{"formula": "amorphous-phase InGaZnO₄", "case": "O atom (bonded to 1 In and 2 Ga; 2.88 Å from the defect) at an O vacancy holding one H (charge -1; as H on metal; the missing O was bonded to 1 Ga and 3 Zn; nearest metals Zn at 1.8 Å, Zn at 1.9 Å, Zn at 2.0 Å, Ga at 3.0 Å and In at 3.3 Å)", "xc": "LAK on r2SCAN geometries", "remark": "such values missed their lab check; a learned potential made the glass; it may ionize in a larger cell; metals trap two of the electrons, and in HSE06 such forms are almost never as stable as charge +1", "¹⁷O NMR quadrupolar coupling parameter C_Q [MHz]": 5.46}